DFT results

According to DFT (PBEsol), Al1 Mn1 Sn1 in Pnma (biaxially strained by +1.6% in the (001) plane, cell otherwise fixed) has an energy difference ΔE with respect to the unstrained lattice of 7.036 meV atom⁻¹ and an avg. in-plane stress (+ = tension) of 4.457 GPa.